First-principles data

| formula | space group | system | method | result |
|---|---|---|---|---|
| orthorhombic RbPd3GeSi | Ima2 | - | r2SCAN | volume 19 Å³ per atom |
| corundum-type gallium(III) oxide (0001) surface | - | - | r2SCAN+rVV10 | surface energy 1.5 J/m² |
| rhombohedral antimony(III) telluride | - | scheme: MBD-FI, parts: layers | HSE06 without dispersion (on r2SCAN+rVV10's structures) | exfoliation energy in HSE06 without a dispersion term 1.4 meV/Å² |
| Sc2Zr2Mn3Ni3Ru2 | P-6m2 | - | r2SCAN | largest atomic moment 2.84 μB; magnetisation 0.00 T; size of the spin polarisation at Fermi level 0.00 %; lead of parallel spins over the best other order -194 meV per magnetic atom |